[r2SCAN] ScGaSiO5 [Pnma], (010) surface: surface energy per unit area = 0.73 J m-2
[r2SCAN] Nb2Ge [Pnma]: computed bandgap = 0.00 eV; vs expt.: Nb2Ge (phase not stated): band gap 0 eV (a metal, no gap)
[r2SCAN] TiWFe2Os2Al2 (1 0 1) [#122], NSP calculation: electron work function = 4.14 eV
[r2SCAN] Hf5NbC5 (hafnium niobium carbide) [#12]: shear modulus μ = 161 GPa, E = 390 GPa
[PBEsol] Sc4Mo12N21 (scandium molybdenum nitride) [#8]: computed bandgap = 0.00 eV
[r2SCAN] Mg15Ti16RuO48 (magnesium titanium ruthenium oxide) [#1]: shear modulus μ = 92 GPa, E = 236 GPa
[r2SCAN] Pt3InN (platinum indium nitride) [#221]: magnetic moment = 0.00 Bohr magnetons per atom
[r2SCAN] Na8Ta9N18 (sodium tantalum nitride) [#12]: magnetic moment = 0.00 Bohr magnetons per atom